First-principles data

At the HISS level, O vacancy near the amorphous La2O3/amorphous SiO2 interface (within a-La2O3, 4.9 Å beyond interface 1, first shell of 4 La) (remark: one site in one model; the glass itself may hold the carrier; includes a wider rearrangement of the stack; not converged with the cell's size; the same calculation in HSE06 missed its lab check) shows a transition level above valence band of amorphous La2O3 (+1/0) of 4.44 eV.